Simulation summary

hexagonal La2O3 [P-3m1], complex formed by a vacancy on the O sublattice and F substituting for O, charge -3, spin 1, on the O site with 6 La at a mean 2.73 Å and the O site with 4 La at a mean 2.39 Å, about C1 symmetry, nucleus: La with 6 O at 2.41 to 3.16 Å, 3.75 Å from the atom with the most spin | HSE06 (remark: hardly checked against measurements for such a metal; the ground state is unsure; the orbital term is left out, and may be large; the isotropic part lacks core polarization) | isotropic HFCC for lanthanum-139: 43.0 MHz | anisotropic ¹³⁹La hyperfine coupling constant b (A∥ = a + 2b): 5.59 MHz
zircon-type HfSiO4, La substituting for Hf, charge +1, spin 1, about C1 symmetry, nucleus: La with 8 O at 2.31 to 2.46 Å, part of the defect, 4.84 Å from the atom with the most spin | HSE06 (remark: the defect's images may have set the spin's place; the isotropic part lacks core polarization) | isotropic HFCC for lanthanum-139: 11.8 MHz | anisotropic ¹³⁹La hyperfine coupling constant b (A∥ = a + 2b): -4.05 MHz